MACE-MPA-0 (machine-learned potential) predicts that Al₂Co₂Si in P3̄m1 (-1% uniaxial strain along [0001]) (remark: without LO-TO splitting) has a maximum zone-center phonon frequency (no LO-TO splitting) of 358 cm-1.